First-principles data

Task: estimate the ωB97M-V//ωB97X-D3(BJ) result for electron-impact cracking of PtO(OH) gas to PtO⁺ + OH + 2e⁻ (remark: not checked against measurements; unsure, as CCSD(T) disagrees).
Answer: minimum energy thermochemically required for the reaction at 0 K 13.00 eV

Task: estimate the PBE0-D3(BJ)//ωB97X-D3(BJ) result for the gas-phase dissociative electron attachment e⁻ + BFCl2 → BFCl⁻ + Cl (remark: not checked against measurements).
Answer: minimum energy thermochemically required for the reaction at 0 K 3.92 eV

Q: What does PBE0-D3(BJ)//ωB97X-D3(BJ) give for dissociative electron attachment to gas-phase WO2 yielding WO⁻ + O (remark: not checked against measurements)?
A: The minimum energy thermochemically required for the reaction at 0 K is 5.70 eV.

Q: What does r2SCAN-D4//ωB97X-D3(BJ) give for the reaction SeH(CH=CH2)(g) + e⁻ → SeH⁻(g) + C2H3(g) (remark: not checked against measurements)?
A: The minimum energy thermochemically required for the reaction at 0 K is 0.85 eV.

Task: estimate the PBE0-D3(BJ)//ωB97X-D3(BJ) result for the gas-phase dissociative electron attachment e⁻ + Ru(CO)3(tBu-dad) → Ru(CO)2(tBu-dad)⁻ + CO (tBu-dad: 1,4-di-tert-butyl-1,4-diazabutadiene) (remark: not checked against measurements).
Answer: minimum energy thermochemically required for the reaction at 0 K -0.13 eV

Q: What does r2SCAN-D4//ωB97X-D3(BJ) give for the gas-phase dissociative electron attachment e⁻ + TiCpF3 → TiF3⁻ + Cp (remark: not checked against measurements)?
A: The minimum energy thermochemically required for the reaction at 0 K is 2.41 eV.

Task: estimate the ωB97M-V//ωB97X-D3(BJ) result for the electron-induced dipolar dissociation of gaseous Ga(NCO)2 into Ga(NCO)⁺ and NCO⁻ (remark: not checked against measurements).
Answer: minimum energy thermochemically required for the reaction at 0 K 8.32 eV

Task: estimate the ωB97M-V//ωB97X-D3(BJ) result for the gas-phase ion-pair formation e⁻ + PMe2(OSiMe3) → PMe2⁺ + OSiMe3⁻ + e⁻ (remark: not checked against measurements).
Answer: minimum energy thermochemically required for the reaction at 0 K 9.20 eV

Task: estimate the PBE0-D3(BJ)//ωB97X-D3(BJ) result for the gas-phase reaction e + MoClBr → MoBr + Cl⁺ + 2e (remark: not checked against measurements).
Answer: minimum energy thermochemically required for the reaction at 0 K 16.84 eV

Task: estimate the r2SCAN-D4//ωB97X-D3(BJ) result for the gas-phase ion-pair formation e⁻ + XeF4 → XeF3⁺ + F⁻ + e⁻ (remark: not checked against measurements).
Answer: minimum energy thermochemically required for the reaction at 0 K 9.98 eV

Q: What does B2GP-PLYP-D3(BJ)//ωB97X-D3(BJ) give for the gas-phase ion-pair formation e⁻ + Hdmap → (CH3)2NCH2CHCH3⁺ (rearranged) + OH⁻ + e⁻ (parent molecule: 1-dimethylamino-2-propanol) (remark: not checked against measurements)?
A: The minimum energy thermochemically required for the reaction at 0 K is 7.03 eV.

Task: estimate the B2GP-PLYP-D3(BJ)//ωB97X-D3(BJ) result for dissociative electron attachment to gas-phase GeF3(NH2) yielding F⁻ and GeF2(NH2) (remark: not checked against measurements).
Answer: minimum energy thermochemically required for the reaction at 0 K 2.01 eV

Q: What does PBE0-D3(BJ)//ωB97X-D3(BJ) give for the gas-phase dissociative ionization e⁻ + GaMe2(iBu) → GaMe(iBu) + CH3⁺ + 2 e⁻ (remark: not checked against measurements)?
A: The minimum energy thermochemically required for the reaction at 0 K is 13.10 eV.

Task: estimate the CCSD(T)//ωB97X-D3(BJ) result for the gas-phase dissociative electron attachment e⁻ + SiF3(SMe) → SiF2(SMe) + F⁻ (remark: not checked against measurements).
Answer: minimum energy thermochemically required for the reaction at 0 K 3.58 eV

Task: estimate the ωB97M-V//ωB97X-D3(BJ) result for the gas-phase dissociative ionization e⁻ + HfCp(NMe2)3 → HfCp(NMe2)2⁺ + NMe2 + 2 e⁻ (remark: not checked against measurements).
Answer: minimum energy thermochemically required for the reaction at 0 K 9.14 eV

Task: estimate the PBE0-D3(BJ)//ωB97X-D3(BJ) result for the gas-phase ion-pair formation e⁻ + 1-C4F8 → C2F5⁺ + C2F3⁻ + e⁻ (parent molecule: octafluoro-1-butene) (remark: not checked against measurements).
Answer: minimum energy thermochemically required for the reaction at 0 K 11.53 eV

Task: estimate the PBE0-D3(BJ)//ωB97X-D3(BJ) result for the gas-phase ion-pair formation e⁻ + GaMe3(NCMe) → GaMe2(NCMe)⁺ + CH3⁻ + e⁻ (NCMe: acetonitrile) (remark: not checked against measurements).
Answer: minimum energy thermochemically required for the reaction at 0 K 7.91 eV

Task: estimate the CCSD(T)//ωB97X-D3(BJ) result for the gas-phase dissociative electron attachment e⁻ + SeH(SMe) → Se(SMe)⁻ + H (remark: not checked against measurements).
Answer: minimum energy thermochemically required for the reaction at 0 K 0.91 eV

Task: estimate the ωB97M-V//ωB97X-D3(BJ) result for the gas-phase dissociative electron attachment e⁻ + SnMe2F2 → SnMe2F + F⁻ (remark: not checked against measurements).
Answer: minimum energy thermochemically required for the reaction at 0 K 1.86 eV

Q: What does r2SCAN-D4//ωB97X-D3(BJ) give for the gas-phase dissociative electron attachment e⁻ + SnMe2(tBu) → SnMe2⁻ + tBu (remark: not checked against measurements)?
A: The minimum energy thermochemically required for the reaction at 0 K is 0.28 eV.

Q: What does PBE0-D3(BJ)//ωB97X-D3(BJ) give for the gas-phase dissociative ionization e⁻ + LaHEt2 → LaEt2 + H⁺ + 2 e⁻ (remark: not checked against measurements)?
A: The minimum energy thermochemically required for the reaction at 0 K is 16.51 eV.

Q: What does CCSD(T)//ωB97X-D3(BJ) give for dissociative electron ionisation of an isolated IrO2I2 molecule into IrOI2⁺, atomic oxygen and 2 outgoing electrons (remark: not checked against measurements; some of this molecule's thresholds have a large triples correction; a ground state's spin is unsure)?
A: The minimum energy thermochemically required for the reaction at 0 K is 12.12 eV.

Task: estimate the CCSD(T)//ωB97X-D3(BJ) result for the gas-phase dissociative electron attachment e⁻ + AlMe(vinyl) → AlMe + C2H3⁻ (remark: not checked against measurements).
Answer: minimum energy thermochemically required for the reaction at 0 K 1.53 eV

Task: estimate the r2SCAN-D4//ωB97X-D3(BJ) result for dissociative electron ionisation of an isolated BH2(NH2) molecule into BH(NH2)⁺, atomic hydrogen and 2 outgoing electrons (remark: not checked against measurements).
Answer: minimum energy thermochemically required for the reaction at 0 K 11.40 eV

Q: What does CCSD(T)//ωB97X-D3(BJ) give for the gas-phase dissociative ionization e⁻ + AuMe(PH3) → AuMe⁺ + PH3 + 2 e⁻ (remark: not checked against measurements)?
A: The minimum energy thermochemically required for the reaction at 0 K is 10.89 eV.

Task: estimate the B2GP-PLYP-D3(BJ)//ωB97X-D3(BJ) result for the gas-phase ion-pair formation e⁻ + Al(MeCp)Me → AlMe⁺ + MeCp⁻ + e⁻ (remark: not checked against measurements).
Answer: minimum energy thermochemically required for the reaction at 0 K 7.97 eV

Q: What does r2SCAN-D4//ωB97X-D3(BJ) give for the gas-phase dissociative electron attachment e⁻ + InBr3(thf) → InBr2(thf)⁻ + Br (thf: tetrahydrofuran) (remark: not checked against measurements)?
A: The minimum energy thermochemically required for the reaction at 0 K is 0.66 eV.

Task: estimate the ωB97M-V//ωB97X-D3(BJ) result for the gas-phase dissociative ionization e⁻ + Ni(CO)2(SMe2) → Ni(CO)(SMe2)⁺ + CO + 2 e⁻ (remark: not checked against measurements; far from the other functionals; the double hybrid and the other functionals disagree).
Answer: minimum energy thermochemically required for the reaction at 0 K 7.40 eV

Q: What does r2SCAN-D4//ωB97X-D3(BJ) give for the gas-phase ion-pair formation e⁻ + TiCp(OMe) → TiCp⁺ + OCH3⁻ + e⁻ (remark: not checked against measurements)?
A: The minimum energy thermochemically required for the reaction at 0 K is 9.06 eV.

Task: estimate the ωB97M-V//ωB97X-D3(BJ) result for the gas-phase electron-impact dissociative ionization Mn(OH) + e⁻ → Mn⁺ + OH + 2e⁻ (remark: not checked against measurements).
Answer: minimum energy thermochemically required for the reaction at 0 K 10.66 eV

Task: estimate the PBE0-D3(BJ)//ωB97X-D3(BJ) result for the gas-phase ion-pair formation e⁻ + Ga(C5Me5)Me2 → Ga(C5Me5)Me⁺ + CH3⁻ + e⁻ (remark: not checked against measurements).
Answer: minimum energy thermochemically required for the reaction at 0 K 7.84 eV

Q: What does ωB97M-V//ωB97X-D3(BJ) give for the gas-phase ion-pair dissociation e⁻ + ZrH2 → ZrH⁺ + H⁻ + e⁻ (remark: not checked against measurements)?
A: The minimum energy thermochemically required for the reaction at 0 K is 8.71 eV.